Simulation summary

SOGGA predicts that a W_{Nb} center (next to 3 C and 3 N) in Nb2TaCN2 [P-6m2] (1 in 16) has a DOS within ~0.4 eV of EF of 0.324 states/eV per atom.

HSE06 hybrid DFT gives a Cd_{Zn} center (next to 2 Ga and 1 Zn) in Ga2Zn4Ba3 [C2/m] (1 in 12) a DOS within ~0.4 eV of EF of 0.602 states/eV per atom.

r²SCAN+SOC gives HfTiIr4Zn2 [P4/mmm] (remark: doubtful) a DOS within ~0.4 eV of EF of 0.191 states/eV per atom.

N12 predicts that a V_{Rh}[0] center in Rh4Ru [C2/m] (30-atom cell) has a DOS within ~0.4 eV of EF of 1.324 states/eV per atom.

DFT (PBEsol) predicts that an Ag_{Zn} center (site 1 of 3) in AlZn4Au3Ca2 [C222] (1 in 12) has a DOS within ~0.4 eV of EF of 0.414 states/eV per atom.

SOGGA predicts that a V_{Ga}[0] center (next to 10 Ga, 1 Sr and 3 Zn) in Ga9Zn3Sr [P-1] (26-atom cell) has a DOS within ~0.4 eV of EF of 0.358 states/eV per atom.

OFR2 predicts that ordered Be2Hf0.25Zr0.75 [Fmmm] has a DOS within ~0.4 eV of EF of 0.649 states/eV per atom.

r2SCAN meta-GGA gives Sn2Au9W [R3] (far pair) a DOS within ~0.4 eV of EF of 0.463 states/eV per atom.

r²SCAN+SOC predicts that Zn3Ag2Au6 [C2/m] has a DOS within ~0.4 eV of EF of 0.252 states/eV per atom.

HSE06 hybrid DFT predicts that a V_{Mo}[0] center (site 4 of 4) in Mo15Nb [Pm-3m] (32-atom cell) has a DOS within ~0.4 eV of EF of 0.452 states/eV per atom.

DFT-LDA predicts that a neutral O interstitial in Sr3Au4Cu2 [C2/m] (27-atom cell) has a DOS within ~0.4 eV of EF of 0.340 states/eV per atom.

TPSS predicts that Cd3Sn2SeTe4 [I4/mmm] has a DOS within ~0.4 eV of EF of 0.206 states/eV per atom.